First-principles data

- Sc4As2O(112) surface in I4/mmm: r²SCAN+rVV10 work function 3.65 eV
- NaSbSe2 in R-3m, (10-14) surface: r²SCAN+rVV10 ionization potential 4.52 eV
- Cu8PdAl15O32 in C2/m: r²SCAN+U formation energy -2.49 eV per atom
- Zr6C2O in Pnnm, (013) surface: r²SCAN surface energy 2.34 J/m²